Simulation summary

formula & space group & functional & atomic volume [A^3/atom] \\
\hline
NbAg$_{3}$ intermetallic & P4/nmm & DFT (LDA) & 17 \\